| crystal | symmetry | theory | remark | formation energy [eV per atom] |
|---|---|---|---|---|
| Pb3Si2C3 | Fmm2 | DFT (r2SCAN) | - | 0.72 |
| Cu2Si2S3O3 | Pmm2 | rVV10 | - | -1.10 |
| YHSe2 | Pmn2_1 | optB88-vdW | - | -1.21 |
| SnSiSe3 | P21/c | rVV10 | - | -0.41 |
| TaNbAsBi | Pc | PET-OMAD-S (machine-learned potential) | - | -0.05 |
| GePb3C3Sn | Pmm2 | hybrid DFT (HSE06) | doubtful: it includes the strain energy of another functional's geometry | 1.20 |
| ordered Sn0.625Si0.125Ge0.25 | Cm | DFT (r2SCAN) | - | 0.09 |
| SrZnPt2Sn | I-4m2 | SCAN | - | -0.86 |
| Sc2GaC | R3m | DFT-PBEsol | - | -0.55 |
| SrAlSi | I4_1md | OFR2 | doubtful: it includes the strain energy of another functional's geometry | -0.42 |
| V2Ni2GeSi | P4mm | r2SCAN-L | - | -0.35 |
| KAlSe2 | I-42d | DFT-PBEsol | - | -1.08 |
| LuZrPd2Sb2 | P-3m1 | hybrid DFT (HSE06) | - | -0.99 |
| La2CdCu | Amm2 | DFT-PBEsol | - | -0.13 |
| Rb2AuF | R-3m | TPSS | - | -1.31 |
| In3Al2P4Sb | Imm2 | DFT (r2SCAN) | - | -0.42 |
| BeZn2OTe2 | P6_3mc | r2SCAN+D3(BJ)-ATM | - | -0.74 |
| LiYPtSi | F-43m | DFT (LDA) | - | -0.88 |
| LaIn3Cu4O8 | R-3m | vdW-DF | doubtful: it includes the strain energy of another functional's geometry | -1.45 |
| ScZn2 | Cmmm | BEEF-vdW | - | -0.35 |
| CaPdAg | Imma | r2SCAN+rVV10+SOC | - | -0.49 |
| La7In | Fm-3m | hybrid DFT (HSE06) | doubtful: it includes the strain energy of another functional's geometry | -0.12 |
| AgSbSe3 | Cmcm | MACE-MPA-0 (machine-learned potential) | - | -0.07 |
| TiRu2 | Cmcm | MACE-MPA-0 (machine-learned potential) | - | -0.29 |